## BaMnCoP2 in I-4m2, no. 119, (100) surface, film 5.7 angstroms in thickness
PBEsol results
vacuum work function: 3.50 eV

## LaRh2B2N in I4/mmm, no. 139, chlorine replacing nitrogen (Cl_N), 1 out of 5
r2SCAN results
DOS near E_F (about ±0.4 eV): 0.229 states/eV per atom

## ZrNiInSe3 in Cmcm, no. 63, neutral nickel antisite on the zirconium site (Ni_Zr), 36-atom supercell, elemental reference states
PET-OMat-S (machine-learned potential) results
defect formation energy: 4.20 eV

## IrNi in I41/amd, (001) surface, 7.5 Å film
SevenNet-0 (machine-learned potential) results
surface formation energy: 2.42 J/m²

## Ti2GaN in R3m, no. 160
PET-OMat-S (machine-learned potential) results
volume per atom: 13.2 Å^3/atom

## Sc2Pt5Zn, slab model of the (100) surface, ≈8-Å-thick layer with the outermost Pt substituted by Pd, indices in the ordered crystal's lattice basis
PBEsol results
average nearest-neighbour interatomic distance: 2.628 Å
height difference Δz between the highest and lowest atoms: 7.589 Å
nearest-neighbour distance from a substitution site to the rest of the slab: 2.566 Å

## Cu2FeGeSe4 in Fmm2, no. 42
PBEsol+DMFT results
highest long-lived on-site d-electron moment in the paramagnetic (PM) phase: 3.022 μ_B
instantaneous d-shell moment (maximum over sites): 3.124 μ_B

## Ti3FeIr2 in P4/mmm, no. 123, (110) surface, film 6.2 angstroms in thickness
PBEsol+DMFT results
highest long-lived on-site d-electron moment in the paramagnetic (PM) phase: 2.200 μ_B
instantaneous d-shell moment (maximum over sites): 2.530 μ_B

## Pd3B in Pnma, Ag substituting for Pd (13-fold site), 1 in 24
r²SCAN+SOC results
remark: doubtful: it includes the strain energy of another functional's geometry
substitution energy: 0.71 eV

## HfNb2Sb in Cmcm, no. 63, (001) surface, film 3.6 angstroms in thickness
HISS results
computed E_g: 0.00 eV

## Sc4ZrRh5 in P4/mmm, no. 123
vdW-DF results
DOS near E_F (about ±0.2 eV): 0.546 states/eV per atom

## LiAg3Ru2O6 in C2/m, no. 12, (010) surface, film 8.9 angstroms in thickness
HSE06 results
remark: doubtful: it includes the strain energy of another functional's geometry
surface formation energy: 1.40 J/m²

## NbAlC in P4/nmm, no. 129, (110) surface, film 6.6 angstroms in thickness
PBEsol results
surface formation energy: 1.39 J/m²

## lithium niobite (LiNbO2), tantalum replacing lithium (Ta_Li), 1 out of 8
PBEsol+DMFT results
highest long-lived on-site d-electron moment in the paramagnetic (PM) phase: 0.092 μ_B
instantaneous d-shell moment (maximum over sites): 1.534 μ_B

## Sr2MgIr4Ge3 in P-4m2, no. 115, neutral hydrogen interstitial defect (H_i), 30-atom supercell
HSE06 results
DOS near E_F (about ±0.4 eV): 0.289 states/eV per atom

## TaNb9 in P4/mmm, no. 123, (101) surface, film 6.4 angstroms in thickness
r²SCAN+D3(BJ) results
surface formation energy: 3.08 J/m²